Compound	Space group	Method	Remark	In3Ga2P2As3–In3Al2P2As3 mixing energy (R3m endmembers as reference) [meV/atom]
In6Al3GaP4As6	Pm	LDA	doubtful: it includes the strain energy of another functional's geometry	-2.818
AlAs3GaIn3P2	Pm	LDA	doubtful: it includes the strain energy of another functional's geometry	1.084